[rev-vdW-DF2] AlHCl₂* on Ru(0001): d_min(Al–Ru), adsorbate Al to surface Ru = 2.53 Å, d_min(Cl–Ru), adsorbate Cl to surface Ru = 2.48 Å, d_min(H–Ru), adsorbate H to surface Ru = 1.69 Å, maximum Al–Cl bond distance in the adsorbate = 2.28 Å, Al–H bond distance in the adsorbate = 1.90 Å
[rev-vdW-DF2] AlEt3 adsorbed on bare RuAl(110), molecular adsorbate, areal density 1.00 nm⁻²: d_min(Al_ads-Ru_surf) = 2.51 Å